Simulation summary

[B2GP-PLYP-D3(BJ)//ωB97X-D3(BJ)] vapor-phase elimination of atomic Cl from AsH2Cl to give AsH2 (remark: not checked against measurements): bond strength (BDE, 0 K) = 3.06 eV
[r²SCAN with semicore states] InGaZnO4 in a low-density amorphous state at 5.24 g/cm³, Zn atom (bonded to 4 O at 1.90 to 2.02 Å), defect-free quenched configuration #7 (remark: such values missed their lab check; a learned potential made the glass): ⁶⁷Zn NQCC (C_Q) = 18.9 MHz